We ran DFT (r2SCAN) on Ca3Pd4Sn2P2 (P-3m1) and found that its formation enthalpy is -0.85 eV/atom.
When monoclinic RbPbNbO4 (P2_1/m) is calculated with DFT (r2SCAN), the formation enthalpy is -2.23 eV/atom.
When trigonal Ti3NbIn2N2 (P3m1) is calculated with DFT (r2SCAN), the formation enthalpy is -1.09 eV/atom.
When tetragonal Y3Co2Cu (P4/mmm) is calculated with DFT (r2SCAN), the formation enthalpy is -0.14 eV/atom.
We ran DFT (r2SCAN) on Eu3Rh2H12 (P-3m1) and found that its formation enthalpy is -0.59 eV/atom.
When cubic Hf6InBi (Pm-3) is calculated with DFT (r2SCAN), the formation enthalpy is -0.10 eV/atom.
When tetragonal La4Rh2Pd (I-42d) is calculated with DFT (r2SCAN), the formation enthalpy is -0.76 eV/atom.
When Zr3FeB7 (Cmcm) is calculated with DFT (r2SCAN), the formation enthalpy is -0.84 eV/atom.
We ran DFT (r2SCAN) on hexagonal LaSc2Cu6 (P6/mmm) and found that its formation enthalpy is -0.14 eV/atom.
We ran DFT (r2SCAN) on hexagonal Ba6Nd2Ti4O17 (P6_3/mmc) and found that its formation enthalpy is -3.37 eV/atom.
We ran DFT (r2SCAN) on cubic SrCaPdAg (F-43m) and found that its formation enthalpy is -0.41 eV/atom.
When tetragonal YCo2Al2 (I4/mmm) is calculated with DFT (r2SCAN), the formation enthalpy is -0.34 eV/atom.
We ran r2SCAN+rVV10 on Ca2BiAt (R-3m) and found that its formation enthalpy is -1.27 eV/atom.
We ran DFT (r2SCAN) on cubic Cu2ZnGa (Fm-3m) and found that its formation enthalpy is -0.08 eV/atom.
When hexagonal Y8Se (P-62m) is calculated with DFT (r2SCAN), the formation enthalpy is -0.41 eV/atom.
When hexagonal LaNdCl6 (P-6) is calculated with r2SCAN+rVV10, the formation enthalpy is -2.81 eV/atom.